## [Ga(C2O4)(OH)(H2O)3](aq), octahedral, singlet, ligand bound by 2 carboxyl O; ligand, in any protonation state: oxalate
B3LYP-D4/C-PCM with no outer waters results
highest harmonic wavenumber: 3818 cm-1

## [Fe(C2H3N)(H2O)5]3+ cation in aqueous media, octahedral, sextet, ligand bound by 1 N; ligand, in any protonation state: acetonitrile
B3LYP-D4/C-PCM with no outer waters results
highest harmonic wavenumber: 3790 cm-1

## water-solvated anion C4H4NO2⁻, singlet; ligand, in any protonation state: succinimidate
B3LYP-D4/C-PCM with no outer waters results
highest harmonic wavenumber: 3117 cm-1

## aqueous [WOF4(H2O)], distorted octahedral, singlet
B3LYP-D4/C-PCM with no outer waters results
highest harmonic wavenumber: 3803 cm-1

## [WF6(H2O)](aq), capped trigonal prismatic, singlet
B3LYP-D4/C-PCM with no outer waters results
highest harmonic wavenumber: 3767 cm-1

## aqueous [CrF(OH)3(H2O)2]⁻, octahedral, quartet
B3LYP-D4/C-PCM with no outer waters results
highest harmonic wavenumber: 3825 cm-1

## [Fe(CH5N)(H2O)5]3+ cation in aqueous media, octahedral, sextet, ligand bound by 1 amine N; ligand, in any protonation state: methylamine
B3LYP-D4/C-PCM with no outer waters results
highest harmonic wavenumber: 3802 cm-1

## MoO2(PO4)(OH)(H2O)²⁻ (aq), distorted octahedral, singlet, ligand bound by 2 phosphoryl O; ligand, in any protonation state: phosphate
B3LYP-D4/C-PCM with no outer waters results
highest harmonic wavenumber: 3810 cm-1